DFT (PBEsol) predicts that a 2D slab of Sc$_{2}$Ge$_{2}$S$_{5}$ has a hole conductivity effective mass (directional harmonic mean) of 0.965 m_e.
r2SCAN meta-GGA predicts that H2HgGeO4 [Pmc2_1, #26] has a hole conductivity effective mass (directional harmonic mean) of 1.789 m_e.
DFT-LDA predicts that Al$_{2}$InGaS$_{6}$ [No. 146] has a hole conductivity effective mass (directional harmonic mean) of 0.621 m_e.
r2SCAN+SOC predicts that Pb$_{3}$WO$_{5}$BrCl [No. 63] has a hole conductivity effective mass (directional harmonic mean) of 0.784 m_e.